Simulation summary

| formula | space group | system | theory | remark | result | experimental value |
|---|---|---|---|---|---|---|
| scheelite-type ScVO4 | I41/a | La substituting for V, 1 in 8 | PBEsol | - | substitution energy 3.27 eV | - |
| V3Se4 | C2/m | (110) facet, 6.4-Å-thick slab | r2SCAN | not the ground state | ionization potential 5.08 eV | - |
| cobalt metal | P6/mmm | (0001) facet, 5.6-Å-thick slab | PBEsol | - | surface energy 2.64 J/m2 | Co (Fm-3m): mean surface energy 2.282 J/m² (high temperature, near melting point) |
| Cr2Co | I4/mmm | Al at the Co position (AlCo), 1 in every 9 substituted | HSE06 | - | substitution energy -1.10 eV | - |
| IrPtB4 | Pmm2 | - | PET-OMAD-S (machine-learned potential) | - | volume 9.6 Å³/atom | - |
| LaAuS2 | Pbcm | P at the S position (PS) (5-fold site), 1 in every 16 substituted | PBEsol+D3(BJ) | doubtful: it includes the strain energy of another functional's geometry | substitution energy 2.82 eV | - |
| Mg2TiAu3 | P4/mmm | - | OFR2 | - | density of states within about 0.2 eV of the Fermi level 0.495 states/eV per atom; spin polarisation near the Fermi level 16.62 %; largest spin moment on one atom 0.733 μB | - |
| Fe4Co6AlGa | C2/m | - | PBEsol | - | formation energy -0.18 eV/atom | - |
| Sr2AuN | R3m | - | LDA | doubtful: it includes the strain energy of another functional's geometry | formation energy -0.73 eV/atom | - |
| LiFeMoO4Cl | P2_1/m | In at the Fe position (InFe), 1 in every 4 substituted | HSE06 | doubtful | calculated widest gap near the Fermi level 1.667 eV | - |
| HfTiMoNi | - | (110)-oriented slab, ≈9 Å thick, Ni → Pt substitution at the outermost Ni sites | PBEsol | - | work function 4.56 eV | - |
| Sr2In3Bi2 | C2/m | - | PBEsol | - | elastic Debye temperature 101.5 K | - |
| TlMnAsI6 | P312 | (11-20) surface, 11.0 Å film | PBEsol | - | largest spin moment on one atom 4.393 μB | - |
| Y4Sc3 | I4/mmm | (101) facet, 6.8-Å-thick slab | optPBE-vdW | - | work function 3.25 eV | - |
| TiSn3S7Se | R3m | I at the S position (IS) (site 3 of 3), 1 in every 14 substituted | HSE06 | - | calculated widest gap near the Fermi level 0.942 eV; calculated gap between filled and empty levels 0.000 eV | - |
| MoAl5 | P6322 | In substituting for Al (site 2 of 3), 1 in 30 | HSE06 | - | density of states within about 0.4 eV of the Fermi level 0.152 states/eV per atom | - |